DFT results

Zr6MnGe2 (P-62m); DFT-r2SCAN; magnetic moment per atom 0.3 Bohr magnetons per atom
RbTb(SeO4)2 (P-3); DFT-r2SCAN; m_e* (DOS) 0.60 m₀; CB effective density of states at 300 K 1.2e+19 cm⁻³; energy offset of the second conduction band from the first 1.21 eV; m_h* 9.4 m₀; density-of-states mass m_d* for holes 16 m₀; effective density of states in the valence band at 300 K 1.7e+21 cm⁻³
Pd5Pt6Au (Immm); DFT-r2SCAN; atomic volume 15 Å³/atom
MgAgAl (Amm2); DFT-r2SCAN; unscreened Drude plasma energy 4.44 eV; minimum unscreened ħω_p over polarizations 4.36 eV; lowest-energy plasmon 11.47 eV; localized surface plasmon resonance quality factor −ε_1/ε_2 at 633 nm 0.90; absorptance averaged over the solar spectrum in the opaque limit 24 %; light transmittance τ_v of a 10 nm layer 16 %
Ba2CuAl (Amm2); DFT-r2SCAN; density of electronic states at ε_F 0.69 per eV per atom
Cs2LiAlP2 (Ibam); r²SCAN+rVV10; principal component of the electric field gradient at the phosphorus site -1.94 ×10²¹ V/m²; EFG asymmetry parameter η at the P site 0.40
Cs4AuH3 (Pmmm); r²SCAN+rVV10; valence-band separation E_v1 − E_v2 0.26 eV
Zr4As3 (I-43d); DFT-r2SCAN; reflectance dip wavelength 420 nm; dip reflectance 36 %
CsCuCl2F (Fmmm); r²SCAN+rVV10; E(VB) − E(VB−1) in the spin channel of the valence-band maximum 0.37 eV
Pu6P5Cl (C2/m); DFT-r2SCAN; magnetic moment per atom 0.0 Bohr magnetons per atom
Eu2CuGe4O12 (P-1); DFT-r2SCAN; calculated direct gap E_g^dir 0.31 eV
PbS3O10 (Pbcn); DFT-r2SCAN; electron effective mass 1.20 m₀
Ni2CuSb (I4/mmm); DFT-r2SCAN; L* (CIELAB colour) 69; CIE a* -11; b* (CIELAB color) -10; C* value in CIELAB color space 14
NaFeTaSe3 (P21/m); DFT-r2SCAN; atomic volume 21 Å³/atom
YTa2B6 (P6/mmm); DFT-r2SCAN; unscreened plasma frequency 6.44 eV; RMS Fermi velocity 8.87 ×10⁵ m/s; ρ·λ 10.8 ×10⁻¹⁶ Ω m²; minimum plasma frequency 6.21 eV; ω_p,max 6.56 eV; best-axis ρλ 10.7 ×10⁻¹⁶ Ω m²
CaGeF6 (R-3); DFT-r2SCAN; dE_g/dP -4.1 meV/GPa; calculated band gap volume deformation potential 0.04 eV; calculated V(∂E_g^dir/∂V) -1.27 eV; bulk modulus B 8.8 GPa
K3LiMn2Br9 (P-3m1); r²SCAN+U+rVV10; K 3p orbital occupancy per atom 6.0; potassium 3p band centre (filled states only, Fermi level at zero) -12.85 eV; Mn 3d orbital occupancy per atom 5.2; manganese 3d band centre (filled states only, Fermi level at zero) -3.90 eV; Br 4p orbital occupancy per atom 5.6; bromine 4p band centre (filled states only, Fermi level at zero) -1.99 eV
NiAs-type PtPb; DFT-r2SCAN; Pt 5d projected DOS at the Fermi level (states/eV per Pt atom) 0.30; Pb 6s projected DOS at the Fermi level (states/eV per Pb atom) 0.12; Pb 6p projected DOS at the Fermi level (states/eV per Pb atom) 0.43
Sr3CaPo4 (Cmmm); r²SCAN+rVV10; Bader volume averaged over Sr sites 21.1 Å^3; Bader volume averaged over Ca sites 16.0 Å^3; Bader volume averaged over Po sites 56.6 Å^3
Cs3Sr2PaSe6 (C2/m); r²SCAN+rVV10; Se 4p-band center vs. VBM (occupied states) -1.00 eV
Ho2UO6 (Immm); DFT-r2SCAN; Bader volume averaged over Ho sites 12.3 Å^3; Bader volume averaged over U sites 13.6 Å^3; Bader volume averaged over O sites 12.1 Å^3
Rb2PtHgH6 (P-3m1); r²SCAN+rVV10; m_e* (DOS) 1.6 m₀; CB effective density of states at 300 K 5e+19 cm⁻³; energy offset of the second conduction band from the first 1.05 eV; m_h* 0.88 m₀; density-of-states mass m_d* for holes 2.3 m₀; effective density of states in the valence band at 300 K 9e+19 cm⁻³
CaIrBi2 (P4/nmm); r²SCAN+rVV10; principal component of the electric field gradient at the calcium site -1.39 ×10²¹ V/m²; EFG asymmetry parameter η at the Ca site 0.00; magnitude of e²qQ/h at the Ca site 1.37 MHz; highest nuclear quadrupole resonance frequency of calcium 0.293 MHz
Na2Li2SrBi2 (R-3m); DFT-HSE06; calculated direct gap E_g^dir 0.87 eV; calculated SOC-corrected band gap 0.27 eV; calculated direct band gap with SOC 0.27 eV
Zr2Mo3Mn (R-3m); DFT-r2SCAN; modulus of elasticity in shear 65.3 GPa; Young's modulus 173 GPa; Poisson's ratio (μ) 0.33; mass per unit volume 8.20 g/cm3; bulk modulus B 166 GPa; elastic anisotropy (universal index) 0.15
Ta3O2 (Aem2); DFT-r2SCAN; C44 71.9 GPa; C55 75.4 GPa; C66 93.4 GPa
CdMn(CO3)2 (R-3); r²SCAN+U; Pugh's ductility index (B/G) 2.63; longitudinal wave velocity 6.12 km/s; transverse elastic wave velocity v_t 3.08 km/s; mean sound speed 3.45 km/s; Debye temperature θ_D 464 K; minimum lattice thermal conductivity 1.4 W m⁻¹ K⁻¹
MnVSbO6 (Pbcn), Sb-121 Moessbauer spectrometry; DFT-r2SCAN; antimony isomer shift referenced to InSb 8.15 mm/s; electric quadrupole interaction parameter eQV_zz for antimony 1.76 mm/s; principal component of the electric field gradient at the antimony site -4.02 ×10²¹ V/m²; EFG asymmetry parameter η at the Sb site 0.55
ZrPd3In2 (P-3m1); DFT-r2SCAN; formation enthalpy -0.7 eV atom⁻¹
Pd2PtAl (I4/mcm); DFT-r2SCAN; Pd 4d orbital occupancy per atom 9.3; palladium 4d band centre (filled states only, Fermi level at zero) -2.98 eV; Pt 5d orbital occupancy per atom 9.1; platinum 5d band centre (filled states only, Fermi level at zero) -3.11 eV; Al 3p orbital occupancy per atom 2.0; aluminum 3p band centre (filled states only, Fermi level at zero) -4.18 eV
K2MgZn2Se4 (C2/m); r²SCAN+rVV10; C46 3.2 GPa
Ca2NiPd4Ge3 (P-4m2); DFT-r2SCAN; average Bader charge of Ca 1.43 e; average Bader charge of Ni -0.04 e; average Bader charge of Pd -0.70 e; average Bader charge of Ge -0.01 e